* Ti→W substitution at the coincident-site-lattice interface of C54 TiSi<sub>2</sub>(001) and body-centered cubic Ta(110), substituting for Ti 3.4 Å from the interface plane, one solute atom per 1.18 nm², matched at 6:15 surface cells, rotated by 10.7°, Ta strained by 1.6% and 0.2%, with a the shortest axis and c the longest: r2SCAN (remark: not checked against measurements; an idealized interface, with no sites tried inside the Ta) ΔE<sub>seg</sub> from a substitutional site in bulk TiSi<sub>2</sub> (negative = attractive) 0.06 eV
* substitutional Co on Ti sites at the (101) twin boundary of C54-TiSi<sub>2</sub>, substituting on the most compressed Ti site, one solute atom per 0.80 nm², with a the shortest axis and c the longest: r2SCAN (remark: not checked against measurements) ΔE<sub>seg</sub> from a substitutional site in bulk TiSi<sub>2</sub> (negative = attractive) -0.12 eV
* Ru in place of Ti at the coincidence-lattice heterointerface of C54 TiSi<sub>2</sub>(001) and Si-terminated 3C-SiC(111), one solute atom per 0.59 nm², matched at 3:7 surface cells, rotated by 10.7°, SiC strained by 1.6% and 1%, with a the shortest axis and c the longest: RPBE (remark: not checked against measurements; an idealized interface, with no sites tried inside the SiC) E<sub>seg</sub> at the most stable segregation site, relative to a substitutional site in bulk TiSi<sub>2</sub> (negative if bound) -0.80 eV